Calculated properties

We ran HSE06 ΔSCF on r2SCAN+rVV10 geometries on an S atom (bonded to H and C, and to Si of the surface) of intact adsorbed EtSH on unpassivated silicon (100) in the p(2×2) tilted-dimer structure (adsorbate coverage of 0.85 per nm²) (remark: not checked against measurements; at best metastable, as a reacted form is lower) and found that its core-level S 2p3/2 binding-energy shift (relative to S bonded to H and C in gaseous EtSH) is 0.13 eV.
When an S atom (in CH3O3S, which has no bond to the surface; bonded to 3 O and C; accepting an H bond from O) of reacted MeSO3H (split into CH3O3S (with no bond to the surface) and H (on O)) on α-Al₂O₃ (0001) (hydroxylated, bridging OH: 15.3 nm⁻²) (adsorbate coverage of 0.73 per nm²) is calculated with HSE06 ΔSCF on r2SCAN+rVV10 geometries (remark: not checked against measurements; other products may be lower), the core-level S 2p3/2 binding-energy shift (relative to S bonded to 3 O and C in gaseous MeSO3H) is -2.55 eV.
We ran r2SCAN ΔSCF on r2SCAN+rVV10 geometries on an S atom (in CH3O3S; bonded to 3 O and C) of reacted MeSO3H (split into CH3O3S (on Hf) and H (on O)) on HfO₂(-111) (monoclinic, hydroxylated, 2.3 terminal OH nm⁻² + 2.3 bridging OH nm⁻²) (adsorbate coverage of 0.76 per nm²) (remark: not checked against measurements; other products may be lower) and found that its core-level S 2p3/2 binding-energy shift (relative to S bonded to 3 O and C in gaseous MeSO3H) is -1.47 eV, its initial-state part of the S 2p3/2 shift (relative to S bonded to 3 O and C in gaseous MeSO3H) is -0.01 eV and its final-state (screening) part of the S 2p3/2 shift (relative to S bonded to 3 O and C in gaseous MeSO3H) is -1.46 eV.
We ran PBEsol ΔSCF on r2SCAN+rVV10 geometries on an S atom (bonded to H and C, and to 2 Ru of the surface) of intact adsorbed PhSH on pristine Ru(0001) (adsorbate coverage of 0.99 per nm²) (remark: not checked against measurements; at best metastable, as a reacted form is lower) and found that its core-level S 2p3/2 binding-energy shift (relative to S bonded to H and C in gaseous PhSH, after adding the adsorbate-free surface's work function) is -0.11 eV.
We ran r2SCAN ΔSCF on r2SCAN+rVV10 geometries on an S atom (bonded to H and C, and to Si of the surface) of intact adsorbed EtSH on dehydrated a-SiO₂ (strained, exposed Si sites, 1.4 free OH nm⁻²) (adsorbate coverage of 0.69 per nm²) (remark: not checked against measurements; one small patch, and a learned potential made the glass; the surface is metastable, as it has a lower form; at best metastable, as a reacted form is lower) and found that its core-level S 2p3/2 binding-energy shift (relative to S bonded to H and C in gaseous EtSH) is 1.73 eV, its initial-state part of the S 2p3/2 shift (relative to S bonded to H and C in gaseous EtSH) is 2.82 eV and its final-state (screening) part of the S 2p3/2 shift (relative to S bonded to H and C in gaseous EtSH) is -1.09 eV.
When an S atom (bonded to H and C, and to Ti of the surface) of intact adsorbed EtSH on bare TiSi₂ (001) substrate (C54 phase) (adsorbate coverage of 0.64 per nm²) is calculated with r2SCAN ΔSCF on r2SCAN+rVV10 geometries (remark: not checked against measurements; the thin slab distorts; the surface is metastable, as it has a lower form), the core-level S 2p3/2 binding-energy shift (relative to S bonded to H and C in gaseous EtSH, after adding the adsorbate-free surface's work function) is -1.46 eV, the initial-state part of the S 2p3/2 shift (relative to S bonded to H and C in gaseous EtSH, after adding the adsorbate-free surface's work function) is 1.40 eV and the final-state (screening) part of the S 2p3/2 shift (relative to S bonded to H and C in gaseous EtSH, after adding the adsorbate-free surface's work function) is -2.86 eV.
When an S atom (bonded to 3 O and C) of intact adsorbed MeSO3H on pristine Mo(110) (adsorbate coverage of 0.89 per nm²) is calculated with r2SCAN ΔSCF on r2SCAN+rVV10 geometries (remark: not checked against measurements; at best metastable, as a reacted form is lower), the core-level S 2p3/2 binding-energy shift (relative to S bonded to 3 O and C in gaseous MeSO3H, after adding the adsorbate-free surface's work function) is -0.68 eV, the initial-state part of the S 2p3/2 shift (relative to S bonded to 3 O and C in gaseous MeSO3H, after adding the adsorbate-free surface's work function) is 2.14 eV and the final-state (screening) part of the S 2p3/2 shift (relative to S bonded to 3 O and C in gaseous MeSO3H, after adding the adsorbate-free surface's work function) is -2.82 eV.
We ran PBEsol ΔSCF on r2SCAN+rVV10 geometries on an S atom (in SH; bonded to H, and to Zn of the surface; accepting an H bond from O) of reacted H2S (split into SH (on Zn) and H (on O)) on hydroxylated wurtzite ZnO(0001) (5.6 bridging OH/nm²) (adsorbate coverage of 0.92 per nm²) (remark: not checked against measurements; the slab has an unscreened polarization field; other products may be lower) and found that its core-level S 2p3/2 binding-energy shift (relative to S bonded to 2 H in gaseous H2S) is -4.83 eV.
We ran PBEsol ΔSCF on r2SCAN+rVV10 geometries on an S atom (bonded to 3 Rh of the surface) of adsorbed atomic S on pristine Rh(111) (adsorbate coverage of 1.01 per nm²) (remark: not checked against measurements) and found that its core-level S 2p3/2 binding-energy shift (relative to S bonded to 2 H in gaseous H2S, after adding the adsorbate-free surface's work function) is -3.14 eV.
When an S atom (in C4H9S; bonded to C, and to 2 Ru of the surface) of reacted BuSH (split into C4H9S (on Ru) and H (on Ru)) on bare RuAl(110) (coverage 1.00 per nm²) is calculated with PBEsol ΔSCF on r2SCAN+rVV10 geometries (remark: not checked against measurements; other products may be lower), the core-level S 2p3/2 binding-energy shift (relative to S bonded to H and C in gaseous BuSH, after adding the adsorbate-free surface's work function) is -1.89 eV.
When an S atom (in C2H5S; bonded to C, and to 2 Zn of the surface) of reacted EtSH (split into C2H5S (on Zn) and H (on O)) on clean surface of InGaZnO₄ in the amorphous phase (adsorbate coverage of 0.86 per nm²) is calculated with HSE06 ΔSCF on r2SCAN+rVV10 geometries (remark: not checked against measurements; one small patch, and a learned potential made the glass; other products may be lower), the core-level S 2p3/2 binding-energy shift (relative to S bonded to H and C in gaseous EtSH) is -0.99 eV.
We ran PBEsol ΔSCF on r2SCAN+rVV10 geometries on an S atom (bonded to 2 C, and to Cu of the surface) of intact adsorbed thiophene on pristine Cu(111) (adsorbate coverage of 1.14 per nm²) (remark: not checked against measurements) and found that its core-level S 2p3/2 binding-energy shift (relative to S bonded to 2 C in gaseous thiophene, after adding the adsorbate-free surface's work function) is -0.79 eV.
We ran RPBE ΔSCF on r2SCAN+rVV10 geometries on an S atom (bonded to H and C, and to Ir of the surface) of intact adsorbed BuSH on pristine Ir(111) (adsorbate coverage of 0.98 per nm²) (remark: not checked against measurements) and found that its core-level S 2p3/2 binding-energy shift (relative to S bonded to H and C in gaseous BuSH, after adding the adsorbate-free surface's work function) is -0.07 eV.
We ran r2SCAN ΔSCF on r2SCAN+rVV10 geometries on an S atom (bonded to C, and to Si and Ni of the surface) of intact adsorbed COS on clean NiSi(010) (Pnma setting, b the shortest axis) (adsorbate coverage of 0.89 per nm²) (remark: not checked against measurements; the thin slab distorts; the surface is metastable, as it has a lower form) and found that its core-level S 2p3/2 binding-energy shift (relative to S bonded to C in gaseous COS, after adding the adsorbate-free surface's work function) is -3.63 eV, its initial-state part of the S 2p3/2 shift (relative to S bonded to C in gaseous COS, after adding the adsorbate-free surface's work function) is 0.33 eV and its final-state (screening) part of the S 2p3/2 shift (relative to S bonded to C in gaseous COS, after adding the adsorbate-free surface's work function) is -3.96 eV.